DFT results

formula & case & theory & remark & O 1s chemical shift in binding energy, referenced to the average of all O sites in the defect-free film [eV] \\
\hline
InGaZnO4 with an amorphous structure & O atom (neighbours Ga at 2.04 Å (which has 5 O), In at 2.05 Å (5 O), In at 2.18 Å (6 O); 2.61 Å from the defect) at interstitial H (charge -1; as H on metal; nearest metals Zn at 1.7 Å, Zn at 1.7 Å, In at 2.6 Å, Ga at 3.3 Å and Zn at 3.3 Å) & HSE06 ΔSCF on r²SCAN geometries & not checked against measurements; a learned potential made the glass; usually not the lowest form at this charge; without the cell's charged background, about 0.2 eV higher per unit of positive charge & -0.81 \\